Calculations on the etch step (*O)2SiF2 + HF(g) + HF(g) → (*O)SiF3 + *OH + HF(g) (HF breaking the Si-O back bond, with a second HF as the proton's relay) on amorphous SiO2 with 4.1 F per nm² (at the Si that starts bonded to F at 1.56, F at 1.58, O at 1.60 and O at 1.61 Å, whose 1.61 Å bond breaks, 1.45 nm² cell) with RPBE//r²SCAN+rVV10 (remark: r2SCAN+rVV10 missed its lab check on barriers; one patch of a glass that a learned potential made; one site of one small amorphous model; the surface is metastable, as it has a lower form) yield a relative TS energy (separated reactants = 0) of 0.73 eV and a reverse activation barrier with respect to the adsorbed final state of 1.03 eV.
Calculations on the reaction N-H* + HfCl4 → N-HfCl3* + HCl at a full inhibitor layer of methanesulfonic acid (bound by MeSO3H + NH2* → CH3SO3* + NH3; 3.4 per nm²) on amorphous Si3N4, surface groups: 4.3 NH2/nm² + 4.3 NH/nm² (1.16 nm² surface unit cell) with ωB97M-V//r²SCAN+rVV10 (remark: not checked against measurements; its edge-sharing tetrahedra may be unusually reactive; one patch of a glass that a learned potential made; the slab has a lower form) yield an ETS − E(separated reactants) of 0.60 eV, an activation barrier from the adsorbed state of 2.20 eV, a transition-state energy difference between the inhibited and uninhibited surfaces (inhibited − uninhibited, each at its best site) of 1.93 eV, a final-state energy with products adsorbed, relative to reactants at infinite separation of -0.60 eV and an energy of the separated products relative to the separated reactants of -0.35 eV.
Calculations on the reaction Ti(NMe2)4 → Ti(NMe2)3* + NMe2* (Ti(NMe2)4 = tetrakis(dimethylamido)titanium) at a full inhibitor layer of (dimethylamino)trimethylsilane (bound by SiMe3(NMe2) → SiC5H14N* + ½ H2; 1.9 per nm²) on clean (0001) facet of Ru (1.57 nm² surface unit cell) with rev-vdW-DF2//r²SCAN+rVV10 (remark: not checked against measurements; the inhibitors move aside, over an unknown barrier; the top may be a constrained point on the way into the layer) yield an ETS − E(separated reactants) of 0.63 eV and a transition-state energy difference between the inhibited and uninhibited surfaces (inhibited − uninhibited, each at its best site) of 2.93 eV.